DFT results

Formula  Case  Functional  Remark  log10 of the probability of reaction per impinging gas molecule at 300 °C, provided the layer does not block it
reaction Ru(cymene)(chd)* → Ru(cyclo[C(CH(CH3)2)CHCHC(CH2)CHCH])(chd)* + H* on Ru(0001) precovered with 0.6 cymene per nm²  1.59 nm² cell, chd: 1,3-cyclohexadiene, cymene: p-cymene  harmonic transition-state theory on RPBE//rev-vdW-DF2  any barrier to entering the layer is left out; may be too fast, as any rise to the separated fragments isn't counted  -23.3
reaction MoCp(CO)2(NO)* → MoCp(CO)2* + NO* on Mo(110) precovered with 1.1 (Cp) per nm²  slab area 1.75 × 10⁻¹⁴ cm² per cell  harmonic transition-state theory on r²SCAN+rVV10//rev-vdW-DF2  the same calculation in rev-vdW-DF2 missed its lab check on clean surfaces' barriers; only an estimate, as no saddle converged; may be too fast, as any rise to the separated fragments isn't counted  0.0
reaction Rh(acac)3* → Rh(acac)2* + acac* on Rh(111) precovered with 2.5 CH3 per nm²  1.57 nm² cell, acac: acetylacetonate  harmonic transition-state theory on rev-vdW-DF2  this method missed its lab check on clean surfaces' barriers; the layer rearranges into a higher form than its reference, and a lower one may exist; the search may have missed a lower arrangement of the layer; any barrier to entering the layer is left out; DFT didn't follow the whole path; the saddle is mainly another motion than the bond's breaking; may be too fast, as any rise to the separated fragments isn't counted  0.0